Simulation summary

Within r2SCAN, SnSrBa2O in P4/mmm is found to have a density of 5.321 g cm⁻³, an average nearest-neighbour interatomic distance of 2.895 angstrom, a cell parameter a of 5.426 angstrom, a c-axis lattice parameter of 5.267 angstrom, an average distance from Ba to its 2 nearest neighbors of 2.713 angstrom and an average distance from Sr to its 2 nearest neighbors of 2.633 angstrom.

Within r2SCAN, MgAgPdPt in Pmmm is found to have a density of 11.42 g cm⁻³, an average nearest-neighbour interatomic distance of 2.783 angstrom, a cell parameter a of 3.852 angstrom, a b of 4.016 angstrom, a c-axis lattice parameter of 4.075 angstrom and an avg. NN distance at the Mg site (12 neighbors) of 2.816 angstrom.

B3 ZnO was studied in PBEsol, where its density equals 5.743 g cm⁻³, its average nearest-neighbour interatomic distance equals 1.970 angstrom, its cell parameter a equals 4.549 angstrom and its avg. NN distance at the Zn site (4 neighbors) equals 1.970 angstrom. Measurements on it find a = 4.463 Å (zinc blende). Measurements on ZnO (P63mc) find a density of 5.61 g/cm³ (theoretical density).

Within r2SCAN, BaPtSO6 in P312 is found to have a density of 6.291 g cm⁻³, an average nearest-neighbour interatomic distance of 1.826 angstrom, a cell parameter a of 4.953 angstrom, a c-axis lattice parameter of 5.721 angstrom and an avg. NN distance at the S site (6 neighbors) of 1.682 angstrom.

Within r2SCAN, chalcopyrite GaCuTe2 in I-42d is found to have a density of 5.901 g cm⁻³, an average nearest-neighbour interatomic distance of 2.590 angstrom, a cell parameter a of 6.032 angstrom, a c-axis lattice parameter of 12.02 angstrom and an average distance from Ga to its 4 nearest neighbors of 2.649 angstrom. Experiment gives it a density of 5.99 g/cm³ (chalcopyrite) and a = 6.013, c = 11.92 Å (chalcopyrite).

Within r2SCAN+D3(BJ), ordered Sr0.5Ca0.5I1.5Br0.5 in C2/m is found to have a density of 3.920 g cm⁻³, an average nearest-neighbour interatomic distance of 3.051 angstrom, a cell parameter a of 13.83 angstrom, a b of 9.125 angstrom, a c-axis lattice parameter of 10.42 angstrom and an angle between the a and c axes of the conventional cell of 130.7 °.

Within HSE06, CuKS in Cmcm is found to have a density of 3.390 g cm⁻³, an average nearest-neighbour interatomic distance of 2.646 angstrom and an average distance from S to its 3 nearest neighbors of 2.313 angstrom.

Within r2SCAN, HfMo in Cmme is found to have a density of 12.30 g cm⁻³, an average nearest-neighbour interatomic distance of 2.687 angstrom, a cell parameter a of 3.250 angstrom, a b of 4.911 angstrom, a c-axis lattice parameter of 9.285 angstrom and an avg. NN distance at the Hf site (14 neighbors) of 3.162 angstrom.

RuMo5Al2 in P-4m2 was studied in r2SCAN, where its density equals 8.838 g cm⁻³, its average nearest-neighbour interatomic distance equals 2.521 angstrom, its cell parameter a equals 4.914 angstrom, its c-axis lattice parameter equals 4.939 angstrom and its avg. NN distance at the Ru site (14 neighbors) equals 2.859 angstrom.

Within PBEsol, ordered Ga0.8In0.2 in C2/m is found to have a density of 6.333 g cm⁻³, an average nearest-neighbour interatomic distance of 2.648 angstrom, a cell parameter a of 7.951 angstrom, a b of 4.177 angstrom, a c-axis lattice parameter of 6.379 angstrom and an angle between the a and c axes of the conventional cell of 103.0 °.

ordered La3Al1.5Ga0.5Ge in C2 was studied in r2SCAN, where its density equals 5.515 g cm⁻³, its average nearest-neighbour interatomic distance equals 2.929 angstrom, its cell parameter a equals 9.581 angstrom, its b equals 11.69 angstrom, its c-axis lattice parameter equals 6.245 angstrom and its angle between the a and c axes of the conventional cell equals 103.4 °.

Within r2SCAN, NbRuMo4 in Cmmm is found to have a density of 10.21 g cm⁻³, an average nearest-neighbour interatomic distance of 2.708 angstrom, a cell parameter a of 4.459 angstrom, a b of 9.449 angstrom, a c-axis lattice parameter of 4.461 angstrom and an avg. NN distance at the Ru site (8 neighbors) of 2.751 angstrom.

Zn4LuMg2 in I4/mmm was studied in r2SCAN, where its density equals 6.493 g cm⁻³, its average nearest-neighbour interatomic distance equals 2.659 angstrom, its cell parameter a equals 6.735 angstrom, its c-axis lattice parameter equals 5.470 angstrom and its avg. NN distance at the Lu site (20 neighbors) equals 3.356 angstrom.

Within r2SCAN+rVV10, HgSiAsH in P3m1 is found to have a density of 5.624 g cm⁻³, an average nearest-neighbour interatomic distance of 2.096 angstrom, a cell parameter a of 3.634 angstrom and an avg. NN distance at the As site (3 neighbors) of 2.354 angstrom.

Within r2SCAN, GaY2Lu3N6 in P-6m2 is found to have a density of 7.647 g cm⁻³, an average nearest-neighbour interatomic distance of 2.209 angstrom, a cell parameter a of 3.905 angstrom, a c-axis lattice parameter of 14.09 angstrom and an avg. NN distance at the Lu site (5 neighbors) of 2.292 angstrom.

Ga4Al2AsP5 in Cm was studied in r2SCAN, where its density equals 3.752 g cm⁻³, its average nearest-neighbour interatomic distance equals 2.368 angstrom, its cell parameter a equals 20.13 angstrom, its b equals 3.876 angstrom, its c-axis lattice parameter equals 6.384 angstrom and its angle between the a and c axes of the conventional cell equals 90.03 °.

NiSi in P4/nmm was studied in r2SCAN, where its density equals 6.347 g cm⁻³, its average nearest-neighbour interatomic distance equals 2.331 angstrom, its cell parameter a equals 3.119 angstrom, its c-axis lattice parameter equals 4.668 angstrom and its avg. NN distance at the Ni site (6 neighbors) equals 2.360 angstrom. When NiSi (B31 (MnP type), Pnma) is measured, the density is 5.86 g/cm³.

Within r2SCAN, Ca2NF in R-3m is found to have a density of 3.054 g cm⁻³, an average nearest-neighbour interatomic distance of 2.441 angstrom, a cell parameter a of 3.529 angstrom, a c-axis lattice parameter of 17.12 angstrom and an avg. NN distance at the Ca site (6 neighbors) of 2.491 angstrom.

Within PBEsol, K2SrCdBiSb in I212121 is found to have a density of 4.615 g cm⁻³, an average nearest-neighbour interatomic distance of 3.291 angstrom, a cell parameter a of 7.180 angstrom, a b of 7.185 angstrom, a c-axis lattice parameter of 16.99 angstrom and an avg. NN distance at the Sr site (12 neighbors) of 3.562 angstrom.

ordered GeS0.5Se0.25Te0.25 in C2/m was studied in r2SCAN, where its density equals 5.297 g cm⁻³, its average nearest-neighbour interatomic distance equals 2.725 angstrom, its cell parameter a equals 13.14 angstrom, its b equals 3.967 angstrom, its c-axis lattice parameter equals 6.845 angstrom and its angle between the a and c axes of the conventional cell equals 99.63 °.

YSc2Rh3 in P4/mmm was studied in r2SCAN, where its density equals 7.645 g cm⁻³, its average nearest-neighbour interatomic distance equals 2.810 angstrom, its cell parameter a equals 3.270 angstrom, its c-axis lattice parameter equals 9.903 angstrom and its avg. NN distance at the Sc site (8 neighbors) equals 2.793 angstrom.

Ca3STe2 in I4/mmm was studied in r2SCAN, where its density equals 3.810 g cm⁻³, its average nearest-neighbour interatomic distance equals 2.971 angstrom, its cell parameter a equals 4.388 angstrom, its c-axis lattice parameter equals 18.45 angstrom and its avg. NN distance at the Ca site (6 neighbors) equals 3.097 angstrom.

InBi in P42/mnm was studied in PBEsol, where its density equals 6.699 g cm⁻³, its average nearest-neighbour interatomic distance equals 2.900 angstrom, its cell parameter a equals 8.205 angstrom, its c-axis lattice parameter equals 4.769 angstrom and its avg. NN distance at the Bi site (4 neighbors) equals 2.918 angstrom.

Within r2SCAN, CGe in C2/m is found to have a density of 5.801 g cm⁻³, an average nearest-neighbour interatomic distance of 1.796 angstrom, a cell parameter a of 10.45 angstrom, a b of 3.242 angstrom, a c-axis lattice parameter of 5.774 angstrom and an angle between the a and c axes of the conventional cell of 97.65 °.

Zn2La7Ca in Amm2 was studied in r2SCAN, where its density equals 5.656 g cm⁻³, its average nearest-neighbour interatomic distance equals 3.400 angstrom, its cell parameter a equals 5.388 angstrom, its b equals 5.397 angstrom, its c-axis lattice parameter equals 23.09 angstrom and its average distance from Ca to its 12 nearest neighbors equals 3.823 angstrom.

In3BSbAs3 in R3m was studied in r2SCAN, where its density equals 5.608 g cm⁻³, its average nearest-neighbour interatomic distance equals 2.457 angstrom, its cell parameter a equals 4.166 angstrom, its c-axis lattice parameter equals 41.48 angstrom and its avg. NN distance at the B site (4 neighbors) equals 2.399 angstrom.

InBa3O in Pm-3m (under biaxial strain of +3% in the (001) plane) was studied in r2SCAN, where its density equals 5.236 g cm⁻³, its average nearest-neighbour interatomic distance equals 2.984 angstrom, its minimum first-shell distance around O equals 2.676 angstrom, its longest O–neighbour distance in the first coordination sphere equals 2.836 angstrom and its ε⊥ (normal to the (001) plane) equals -2.806 %.

Within r2SCAN, rock-salt MgTe (under biaxial strain of +0.5% in the (001) plane) is found to have a density of 4.770 g cm⁻³, an average nearest-neighbour interatomic distance of 2.963 angstrom, a minimum first-shell distance around Mg of 2.963 angstrom, a longest Mg–neighbour distance in the first coordination sphere of 2.987 angstrom and an ε⊥ (normal to the (001) plane) of -0.292 %. Experimentally, unstrained MgTe (wurtzite, P63mc) has a density of 3.85 g/cm³.

Al3TaCo2 in Cmmm was studied in r2SCAN, where its density equals 7.839 g cm⁻³, its average nearest-neighbour interatomic distance equals 2.591 angstrom, its cell parameter a equals 3.836 angstrom, its b equals 11.45 angstrom, its c-axis lattice parameter equals 3.664 angstrom and its avg. NN distance at the Co site (12 neighbors) equals 2.657 angstrom.

Within r2SCAN, GaZn2CsSe4 in I222 is found to have a density of 4.312 g cm⁻³, an average nearest-neighbour interatomic distance of 2.469 angstrom, a cell parameter a of 6.396 angstrom, a b of 8.469 angstrom, a c-axis lattice parameter of 9.231 angstrom and an avg. NN distance at the Zn site (2 neighbors) of 2.281 angstrom.

Within r2SCAN, SnCuBaGe2 in I4mm is found to have a density of 6.643 g cm⁻³, an average nearest-neighbour interatomic distance of 2.759 angstrom, a cell parameter a of 4.699 angstrom, a c-axis lattice parameter of 10.52 angstrom and an avg. NN distance at the Cu site (5 neighbors) of 2.576 angstrom.

SnLiY2 in P4/mmm was studied in r2SCAN, where its density equals 4.897 g cm⁻³, its average nearest-neighbour interatomic distance equals 3.250 angstrom, its cell parameter a equals 4.923 angstrom, its c-axis lattice parameter equals 4.245 angstrom and its avg. NN distance at the Li site (14 neighbors) equals 3.458 angstrom.